Calculated properties

Crystal & Case & Functional & Remark & Result \\
\hline
β-Si3N4(0001) with 6.0 NH2 and 6.0 NH per nm² & band of the bend of NH bonded to two Si (the higher in wavenumber of 2 such; one mode per cell) at the reacting site before the step N-H* + Hf(NMe2)4 → N-Hf(NMe2)3* + HNMe2, 1.5 nm² cell & PBEsol & not checked against measurements; rough, from few k-points & infrared intensity (per cell, summed over both in-plane directions) 240 km/mol \\
α-quartz SiO2(0001) with 9.7 geminal silanols per nm² & band of the bend of OH bonded to Si (mixed with the antisymmetric Si-O stretch of OH bonded to Si; motion of the slab's own bonds; the lower in wavenumber of 2 such; 5 modes per cell), 1.4 nm² cell & r2SCAN+rVV10 & not checked against measurements & infrared intensity (per cell, field normal to the surface) 190 km/mol \\